First-principles data

Formula, Symmetry, Method, Result
Ta6PtIn, Pm-3, DFT (r2SCAN), In 5p PDOS per atom integrated over occupied states 2.5; centroid of the occupied In 5p PDOS (EF = 0) -3.51 eV
potassium copper bromide (KCuBr₃), P2₁/c, r²SCAN+U+rVV10, K 3p PDOS per atom integrated over occupied states 6.0; normalized first moment of the occupied K 3p projected density of states about the VBM -12.23 eV; Cu 3d PDOS per atom integrated over occupied states 9.5; normalized first moment of the occupied Cu 3d projected density of states about the VBM -3.32 eV; Br 4p PDOS per atom integrated over occupied states 5.5; normalized first moment of the occupied Br 4p projected density of states about the VBM -1.73 eV
La2Mn3Sb3O14, C2/m, r²SCAN+U, La 5d PDOS per atom integrated over occupied states 1.1; normalized first moment of the occupied La 5d projected density of states about the VBM -3.99 eV; La 4f PDOS per atom integrated over occupied states 0.2; normalized first moment of the occupied La 4f projected density of states about the VBM -2.81 eV; Mn 3d PDOS per atom integrated over occupied states 5.0; normalized first moment of the occupied Mn 3d projected density of states about the VBM -3.23 eV
Ag1 O4 Rb1 S1, P31c, DFT (r2SCAN), O 2p PDOS per atom integrated over occupied states 4.9; normalized first moment of the occupied O 2p projected density of states about the VBM -3.42 eV